CuHg2AlTe3Se (Pc) | PET-OMat-S (machine-learned potential) | transverse acoustic velocity vT in polycrystalline form 1.617 km/s | Debye temperature (elastic) 172.5 K
Li6TaNb4VCo6Al6 (No. 1) | PET-OMat-S (machine-learned potential) | transverse acoustic velocity vT in polycrystalline form 3.272 km/s | Debye temperature (elastic) 456.6 K
V3WIr4 (No. 44) | PET-OMat-S (machine-learned potential) | transverse acoustic velocity vT in polycrystalline form 2.533 km/s | Debye temperature (elastic) 348.7 K
Be4SbAsN6 (No. 8) | PET-OMat-S (machine-learned potential) | transverse acoustic velocity vT in polycrystalline form 5.218 km/s | Debye temperature (elastic) 814.0 K
Mg2CdY3PtCu2 (Amm2) | PET-OMat-S (machine-learned potential) | transverse acoustic velocity vT in polycrystalline form 1.944 km/s | Debye temperature (elastic) 233.4 K
Co3NiB4 (No. 8) | SevenNet-l3i5 (machine-learned potential) | transverse acoustic velocity vT in polycrystalline form 3.671 km/s | Debye temperature (elastic) 618.9 K
Ca3PClIBr (No. 47) | PBEsol+D3(BJ) | transverse acoustic velocity vT in polycrystalline form 2.836 km/s | Debye temperature (elastic) 308.9 K
Cu6Ru6NbIr3 (No. 156) | PET-OMat-S (machine-learned potential) | transverse acoustic velocity vT in polycrystalline form 2.723 km/s | Debye temperature (elastic) 379.0 K
Sr4Ga2SiGeN2 (No. 6) | DFT (PBEsol) | transverse acoustic velocity vT in polycrystalline form 2.759 km/s | Debye temperature (elastic) 321.8 K
Co5GaBC (No. 44) | MACE-MPA-0 (machine-learned potential) | transverse acoustic velocity vT in polycrystalline form 3.177 km/s | Debye temperature (elastic) 498.3 K
CsKTl2Se4 (I422) | DFT-LDA | transverse acoustic velocity vT in polycrystalline form 1.431 km/s | Debye temperature (elastic) 153.4 K
Ti3NiAgAl (I4/mmm) | DFT (PBEsol) | transverse acoustic velocity vT in polycrystalline form 2.852 km/s | Debye temperature (elastic) 385.3 K
SnGe3Si9C (No. 8) | r2SCAN meta-GGA | transverse acoustic velocity vT in polycrystalline form 4.208 km/s | Debye temperature (elastic) 512.2 K
Y4BS3 (No. 65) | HSE06 hybrid DFT | transverse acoustic velocity vT in polycrystalline form 3.748 km/s | Debye temperature (elastic) 448.6 K
Co3PtCu8Al2 (Pm) | MACE-MPA-0 (machine-learned potential) | transverse acoustic velocity vT in polycrystalline form 2.548 km/s | Debye temperature (elastic) 366.1 K
Sc8As2Se5S (No. 71) | PET-OMAD-S (machine-learned potential) | transverse acoustic velocity vT in polycrystalline form 3.089 km/s | Debye temperature (elastic) 381.5 K
Ga3Al3SbP2As3 (Cm) | GFN1-xTB (tight binding) | transverse acoustic velocity vT in polycrystalline form 2.604 km/s | Debye temperature (elastic) 304.3 K
Mo12NiPtGa2 (No. 202) | SevenNet-0 (machine-learned potential) | transverse acoustic velocity vT in polycrystalline form 2.925 km/s | Debye temperature (elastic) 393.3 K
Ba4Zn2As2BiSb (No. 6) | SevenNet-0 (machine-learned potential) | transverse acoustic velocity vT in polycrystalline form 1.462 km/s | Debye temperature (elastic) 146.3 K
Sc9Bi3C2N (No. 164) | PET-OMat-S (machine-learned potential) | transverse acoustic velocity vT in polycrystalline form 2.988 km/s | Debye temperature (elastic) 370.8 K
Mn4Co8ZnIn3 (No. 221) | MACE-MPA-0 (machine-learned potential) | transverse acoustic velocity vT in polycrystalline form 2.752 km/s | Debye temperature (elastic) 387.1 K
Ag2Zn2AlGaSe6 (No. 1) | PET-OMAD-S (machine-learned potential) | transverse acoustic velocity vT in polycrystalline form 1.996 km/s | Debye temperature (elastic) 232.5 K
KNaMnH6 (No. 216) | DFT (PBEsol) | transverse acoustic velocity vT in polycrystalline form 2.279 km/s | Debye temperature (elastic) 323.5 K
Hf3ZrMo2Ge4 (No. 38) | PET-OMat-S (machine-learned potential) | transverse acoustic velocity vT in polycrystalline form 3.006 km/s | Debye temperature (elastic) 381.1 K